* bare cubic TaN(100), distorted, surface Ta atom (bonded to 5 N, and to Cl of the adsorbate; 0.6 Å below the adsorbate-free surface's top heavy atom) beside reacted SiCl2 (split into ClSi (on N and Ta) and Cl (on Ta)), coverage 0.65 per nm²: PBEsol ΔSCF on r2SCAN+rVV10 geometries (remark: its lab check passed, but had no case like this; the thin slab distorts; the surface is metastable, as it has a lower form; includes a rearrangement of the slab; the slab is probably too thin, so it may be 0.4 eV off; its calibration, in a metal, may not carry over; other products may be lower) Ta 4f7/2 core-level binding energy relative to EF (calibrated against one experimental peak) 24.11 eV
* clean (110) surface of tantalum, surface Ta atom (bonded to 10 Ta, and to 2 Cl and Ta of the adsorbate; level with the adsorbate-free surface's top heavy atom) beside reacted TaCl5 (split into Cl3Ta (on Ta) and 2 × Cl (on Ta)), 0.81 nm⁻² coverage: PBEsol ΔSCF on r2SCAN+rVV10 geometries (remark: its lab check passed, but had no case like this; other products may be lower) Ta 4f7/2 core-level binding energy relative to EF (calibrated against one experimental peak) 21.95 eV, ΔBE(Ta 4f7/2) vs. the substrate peak 0.38 eV